Computed values

| formula | symmetry | system | theory | remark | substitutional energy [eV] |
|---|---|---|---|---|---|
| Ni2Ge | P63/mmc | Mn substituting for Ni (11-fold site), 1 in 24 | r2SCAN | doubtful: it includes the strain energy of another functional's geometry | 0.8 |